compound & symmetry & system & functional & remark & result \\
\hline
rocksalt MgO with 2 Mg replaced by Zn in a supercell of 16 formula units & - & 1 SQS cell, stress = 0 & DFT (PBEsol) & not checked against measurements & formation energy from 0.875 MgO (rock salt) + 0.125 ZnO (wurtzite) 22.9 meV per formula unit \\
the gas-phase abstraction Ru(cod)(CO)3 + OH → Ru(cyclo[CH2CH2CHCHCH2CHCHCH])(CO)3 + H2O & - & cod: 1,5-cyclooctadiene & PW6B95-D3(BJ)//ωB97X-D3(BJ) & the same calculation in ωB97M-V missed its lab check on activation energies & activation enthalpy at 298 K relative to the separated reactants on the doublet surface -34.1 kJ mol⁻¹ \\
gaseous ZnEt(NHtBu) & - & name: (tert-butylamido)(ethyl)zinc & binary-encounter-Bethe (BEB) theory on G0W0 levels//ωB97X-D3(BJ) & not checked against measurements & total electron impact ionisation cross-section at 70 eV 23.2 Å²; total electron impact ionisation cross-section at 100 eV 22.9 Å²; total electron impact ionisation cross-section at 200 eV 18.7 Å²; total electron impact ionisation cross-section at 500 eV 11.4 Å²; total electron impact ionisation cross-section at 1000 eV 7.05 Å² \\
m-ZrO2(-111) fluorinated to 18.0 F per nm² & - & ligand transfer F* + BBr3 → Br* + BFBr2, which hands Br to a top Zr atom (originally bonded to 5 F and 3 O), periodic surface cell, 1.33 nm² in area & transition-state theory on ωB97M-V//r2SCAN+rVV10 & r2SCAN+rVV10 missed its lab check on barriers; a higher saddle may lie on the way; the starting site has a lower form; the surface is metastable, as it has a lower form & log10 of the rate per vacant site in s⁻¹ for barrier crossing from the gas phase, 1 Torr and 150 °C 2.1; log10 of the rate per vacant site in s⁻¹ for barrier crossing from the gas phase, 1 Torr and 250 °C 1.8; log10 of the rate per vacant site in s⁻¹ for barrier crossing from the gas phase, 1 Torr and 350 °C 1.7; log10 of the rate coefficient in s⁻¹ for crossing the activation barrier from the adsorbed state, 150 °C 7.9; log10 of the rate coefficient in s⁻¹ for crossing the activation barrier from the adsorbed state, 250 °C 8.7; log10 of the rate coefficient in s⁻¹ for crossing the activation barrier from the adsorbed state, 350 °C 9.3 \\
H GB diffusion, Σ5 (001) twist boundary in fcc Ir & - & - & DFT (r2SCAN) & this method missed its lab check & activation energy Q for diffusion parallel to [310], incl. any defect formation 0.48 eV; activation energy Q for diffusion parallel to [-130], incl. any defect formation 0.48 eV; activation energy in the easiest direction minus the bulk value 0.17 eV; segregation-corrected activation energy difference, Qgb + E_seg − Q_bulk (easiest direction) -0.56 eV \\
diamond cubic Si & - & pair made of In on a lattice site and Au on a lattice site (In_Si–Au_Si), charge -1, spin 1/2, about Cs symmetry, nucleus: Si with 4 Si at 2.32 to 2.36 Å, 4.7 Å from the atom with the most spin, mean of 2 alike & r2SCAN on HSE06 geometries & - & site spin magnetisation (Voronoi-cell integration) 0.018 electrons \\
SiHCl3 adsorbed on Si-terminated NiSi2(111) precovered with 8.7 Cl per nm² & - & 1.15 nm² cell & rev-vdW-DF2 & the surface itself rearranges & total net Bader charge summed over the adsorbate atoms 0.01 e; work function change upon adsorption, ΔΦ -0.25 eV; ω_max of the adsorbate (harmonic) 2235 1/cm \\
clean (100) surface of TiN & - & Si atom (bonded to 3 H and N, and to N of the surface) of intact adsorbed SiH3(NMe2), at a coverage of 0.86/nm² & r2SCAN+rVV10 & - & min. Si-H bond distance 1.52 angstrom; max. Si-H bond distance 1.63 angstrom; d(Si–N) 1.80 angstrom; d(Si–N_surf) 1.75 angstrom; z − z(top heavy atom of the adsorbate-free surface) 1.7 angstrom \\
a-InGaZnO (In:Ga:Zn = 5:1:3) & - & O atom (bonded to 2 In and 2 Zn; 2.99 Å from the defect) at an O vacancy with one H 3.0 Å away (charge -1; as H on metal; the missing O was bonded to 1 Ga and 2 Zn; the metals nearest to the vacant site are Ga at 1.6 Å, Zn at 1.7 Å, Zn at 2.0 Å, Zn at 3.0 Å and Zn at 3.2 Å) & HSE06 on r2SCAN geometries & such values missed their lab check; a learned potential made the glass; it may ionize in a larger cell; metals trap two of the electrons, and in HSE06 such forms are almost never as stable as charge +1 & ¹⁷O NMR quadrupolar coupling parameter C_Q 1.65 MHz \\
polar orthorhombic (Pca21) HfO2 with Ba on 6.25% of the cation sites and W on 6.25% of the cation sites & - & stress-free, one quasi-random Hf28Ba2W2O64 cell, uniform polarization reversal with the polar and spacer layers swapping roles & DFT (r2SCAN) & not checked against measurements; another path to the same state is lower & polarization reversal barrier 21.4 meV per formula unit \\
layered hexagonal (held flat) AlN with Zn on 16.7% of the cation sites and Ti on 16.7% of the cation sites & - & clamped to the wurtzite phase's (0001) plane at -2% biaxial strain, one quasi-random Al32Zn8Ti8N48 cell & HSE06 on r2SCAN+rVV10 geometries & this method missed its lab check & calculated band-gap energy (counting any defect levels) 1.80 eV \\
the reaction HCOOH* → HCOO* + H* on Ru(0001) precovered with 1.9 (Cp) per nm² & - & 1.59 nm² cell & harmonic transition-state theory on RPBE//rev-vdW-DF2 & any barrier to entering the layer is left out & base-10 logarithm of the reaction probability per incident gas molecule at 300 °C, if not blocked by the layer -4.7 \\
amorphous In-Zn-O with In:Zn = 2:1 & - & Zn atom (bonded to 4 O; 3.74 Å from the defect) at an O vacancy (charge +2; the missing O was bonded to 4 In; nearest metals In at 2.4 Å, In at 2.4 Å, In at 2.7 Å, In at 2.9 Å and Zn at 3.6 Å) & DFT (r2SCAN) & such values missed their lab check; a learned potential made the glass & C_Q (e²qQ/h) of ⁶⁷Zn 14.4 MHz; asymmetry ηQ of the quadrupole coupling tensor 0.46 \\
amorphous In-Zn-O with In:Zn = 1:1 & - & In atom (bonded to 5 O; to 6 O without the defect; 2.35 Å from the defect) at an O vacancy with one H 3.6 Å away (charge -1; as H on metal; the missing O was bonded to 1 In and 3 Zn; the metals nearest to the vacant site are In at 2.0 Å, Zn at 2.1 Å, In at 2.4 Å, In at 2.6 Å and Zn at 3.1 Å) & LAK on r2SCAN geometries & such values missed their lab check, which had only other elements; a learned potential made the glass; it may ionize in a larger cell; metals trap two of the electrons, and in HSE06 such forms are almost never as stable as charge +1 & ¹¹⁵In NQCC (C_Q) 217 MHz \\
N2O* dissociation to N2* + O* on C6H6/Mo(110) with 1.7 C6H6 species/nm² & - & slab area 1.75 × 10⁻¹⁴ cm² per cell & RPBE//rev-vdW-DF2 & not checked against measurements; an adsorbed state may be short-lived; it may split as it lands & ΔE of reaction with adsorbates at infinite separation -3.21 eV \\
clean W(110) & - & O atom (in C4O4W; bonded to C, and to 3 W of the surface) of the adsorbed product of the step W(CO)5* → W(CO)4* + CO* (earlier: W(CO)6 dissociates at its bond to CO), at a coverage of 0.88/nm² & r2SCAN+rVV10 & the product may have lower forms & d(O–C) 1.40 angstrom; minimum O–W bond distance to the substrate 2.18 angstrom; longest adsorbate–surface O–W bond 2.43 angstrom; z − z(top heavy atom of the adsorbate-free surface) 1.6 angstrom \\
the gas-phase silylation MoI4 + SiHCl3 → Mo(SiCl3)I3 + HI & - & - & PW6B95-D3(BJ)//ωB97X-D3(BJ) & not checked against measurements & molar reaction enthalpy ΔrH at T = 298 K 86.2 kJ mol⁻¹ \\
HF-induced splitting of Hf(OH)3-OHf(OH)3 (HfO2 model cluster) at its Hf–O bond under aqueous conditions & - & with 1 additional explicit H₂O, etchant 1 mol/L, path beginning with the incoming ligand binding to the metal & ωB97M-V/SMD//B3LYP-D4 & this method missed its lab check; includes the metal's uptake of water; the metal may hold too few waters; forms with a further bridge, which can be much lower, were left out & relative electronic energy of the product complex (separated reactants set to zero) -96.1 kJ mol⁻¹ \\
AlAs & F-43m & Al recoil, E_PKA = 11.9 eV, one run, T = 0 K, 144 atoms, CN = 4 (As), initial velocity ≈3° off [110] and 38° off the PKA→bonded neighbor vector, impact parameter b = 0.2 Å to Al 4.0 Å ahead & r2SCAN molecular dynamics & - & PKA displacement magnitude Δr(t = 37.33 fs) 2.46 angstrom; PKA displacement magnitude Δr(t = 53.33 fs) 3.15 angstrom; PKA displacement magnitude Δr(t = 82.07 fs) 3.77 angstrom; PKA displacement magnitude Δr(t = 120.8 fs) 4.34 angstrom; PKA displacement magnitude Δr(t = 183.79 fs) 4.96 angstrom; PKA displacement magnitude Δr(t = 271.44 fs) 5.09 angstrom \\
amorphous In-Ga-O with In:Ga = 1:1 & - & O atom (bonded to 2 In and 1 Ga; 3.73 Å from the defect) at an O vacancy holding two H (charge +2; as one H on metal and a hydroxyl; the missing O was bonded to 2 In and 1 Ga; nearest metals Ga at 1.8 Å, In at 2.3 Å, In at 2.9 Å, In at 3.7 Å and Ga at 3.7 Å) & DFT (r2SCAN) & not checked against measurements; a learned potential made the glass; without the cell's charged background, about 0.2 eV higher per unit of positive charge; with the core hole its sign may differ & O 1s binding energy shift without final-state effects, relative to the O average in the defect-free film -0.25 eV; ΔEB(O 1s, initial state) with respect to the same site in the defect-free cell -0.05 eV \\
interstitial H atom close to the interface of HfO2/SiO2 with Si0.75Ge0.25(001) pseudomorphically strained to Si & - & 0.6 Å into the Si0.75Ge0.25 from interface 1, the upper (001) face of Si0.75Ge0.25 against SiO2, bonded to 2 Si at charge +1, bonded to 1 Si at charge -1 & hybrid DFT (HSE06) & one site in one model; this method missed its lab check & one third of the trace of the 29Si hyperfine tensor A, atom with the most spin, charge state 0 -196.9 MHz \\
a shorted capacitor of polar (Pca21) Hf0.5Zr0.5O2 (111) between Pt(111) electrodes & - & 6 cation planes thick, ordered alloy, fcc Pt strained to fit the film, abrupt single-domain model, polarization counted from cubic fluorite, polarized from bottom to top, with one O vacancy just above cation plane 1 from the bottom (by its place in the cubic fluorite), on a site that is threefold in the bulk, one per 45 Å², neutral cell & r2SCAN+rVV10 & not checked against measurements; an electrode reconstructed; the vacancy moved to another sort of site, and these values are for that one & number of electrons donated by the defect to the bottom electrode's own atoms (Bader analysis) 0.96; electrons transferred from defect to top-electrode atoms (Bader) 0.00 \\
interstitial F in the subsurface of Si/Ti-terminated TiSi(210) & - & axes b < c < a, the most weakly bound atom of an adsorbed layer of 10.3 F atoms/nm² (10 per cell), with the others left on the surface, most stable site 2.15 to 4.3 Å deep & rev-vdW-DF2 & - & signed vertical distance of F above the clean slab's top atoms -4.18 angstrom; F–Si nearest-neighbour distance 1.88 angstrom; F–Ti nearest-neighbour distance 2.11 angstrom; minimum separation between this F and the remaining F adatoms 5.49 angstrom; q_Bader(F) -0.95 e \\
α-cristobalite SiO2(101) with 4.9 single silanols per nm² & - & reaction O-Zr(C5H5)(NMe2)2* + OH → O-Zr(C5H5)(NMe2)(OH)* + NMe2 (ligand's substitution by a radical; following O-H* + ZrCp(NMe2)3 → O-Zr(C5H5)(NMe2)2* + HNMe2; the grafted Zr is bonded to one O of the surface), 1.63 nm² cell & r2SCAN+rVV10 & - & bond distance of the new Zr-O bond in the product state 2.00 angstrom \\
amorphous In-Zn-O with In:Zn = 1:3 & - & Zn atom (with a share of the trapped electrons; neighbours O at 2.06 and 2.08 Å; H at 1.60 Å; nearest metal Zn at 2.61 Å; 1.48 Å from the defect) at an O vacancy with one H 2.5 Å away (charge -1; as H on metal; the missing O was bonded to 1 In and 3 Zn; the metals nearest to the vacant site are Zn at 1.5 Å, Zn at 1.7 Å, In at 2.1 Å, Zn at 2.1 Å and Zn at 3.1 Å) & LAK on r2SCAN geometries & such values missed their lab check; a learned potential made the glass; it may ionize in a larger cell; metals trap two of the electrons, and in HSE06 such forms are almost never as stable as charge +1; the sign means little, as η is near 1 & C_Q (e²qQ/h) of ⁶⁷Zn 19.3 MHz; asymmetry ηQ of the quadrupole coupling tensor 0.97 \\
reaction Al(CH3)2Cl* → Al(CH3)2* + Cl* on Al-terminated γ-TiAl(110) precovered with 7.3 Br per nm² & - & slab area 1.37 × 10⁻¹⁴ cm² per cell & optB88-vdW//rev-vdW-DF2 & the same calculation in rev-vdW-DF2 missed its lab check on clean surfaces' barriers; the surface itself rearranges; the layer has a lower arrangement that the search missed; may include a further rebuilding of the surface & transition-state energy relative to the adsorbed reactant 0.55 eV \\
HfO2 & Pca21 & pair made of Y incorporated on the Hf sublattice and Ta incorporated on the Hf sublattice (Y_Hf–Ta_Hf), charge +1, spin 1/2, about C1 symmetry, nucleus: Hf with 7 O at 2.08 to 2.25 Å, 2.11 Å from the atom with the most spin & DD-PBE0 on HSE06 geometries & the electron may be partly the host's own; the isotropic part lacks core polarization & isotropic hyperfine coupling constant of ¹⁷⁷Hf -18.2 MHz; dipolar ¹⁷⁷Hf hyperfine coupling constant T (A∥ = a_iso + 2T) -0.60 MHz \\
gas-phase reaction MoCl5 + cyclo[OSiH2OSiH2OSiH2OSiH2] → Mo(OSiH2OSiH2OSiH2OSiH2Cl)Cl4 & - & second reactant: a molecular model of a siloxane ring of four Si; surface modeled: silica & ωB97M-V//ωB97X-D3(BJ) & not checked against measurements; the new group bends back onto the metal, which a surface may not allow & molar reaction enthalpy ΔrH at T = 298 K -54.6 kJ mol⁻¹ \\
B3 (zinc blende) ZnO containing 8.33 at.% substitutional Li (cation-site basis) and 4.17% compensating V_O (O-site basis) & - & 0 GPa, Zn44Li4O46 quasirandom supercell, single configuration & r2SCAN+rVV10 & not checked against measurements & unit-cell parameter a 4.544 angstrom \\
initially bare a-Al2O3 after replacement of 5.4 O/nm² with Br (2 Br per O replaced) & - & periodic surface cell, 1.11 nm² in area & rev-vdW-DF2//r2SCAN+rVV10 & a rebuilt layer, which a real surface needn't reach; one patch of a glass that a learned potential made; the slab may be too thin & surface-modification-induced change in vacuum level relative to the electrostatic potential at the slab center 1.26 eV \\
amorphous Ga-Zn-O with Ga:Zn = 5:1 & - & Ga atom (neighbours O at 1.92, 1.98, 2.00, 2.01 and 2.06 Å; H at 1.64 Å; nearest metal Ga at 2.74 Å; 1.64 Å from the defect) at interstitial H (charge -1; as H on metal; nearest metals Ga at 1.6 Å, Ga at 1.7 Å, Ga at 2.8 Å, Ga at 3.0 Å and Ga at 3.1 Å) & HSE06 ΔSCF on r2SCAN geometries & not checked against measurements; a learned potential made the glass; usually not the lowest form at this charge; without the cell's charged background, about 0.2 eV higher per unit of positive charge & Ga 2p core-level binding energy shift relative to the Ga average in the defect-free film -0.58 eV \\
aqueous conversion of [Fe(C5H11NO2S)(OH)(H2O)4]²⁺ (octahedral, sextet, ligand bound by 1 carboxyl O, protonated at amine N) to [Fe(C5H10NO2S)(H2O)4]²⁺ (pentagonal bipyramidal, sextet, ligand bound by 1 amine N, 1 carboxyl O and 1 thioether S) & - & balanced by liquid water; ligand, in any protonation state: L-methioninate & ωB97M-V/SMD//B3LYP-D4 with no outer waters & not checked against measurements & Gibbs energy change under standard-state conditions at 25 °C 21.5 kJ mol⁻¹ \\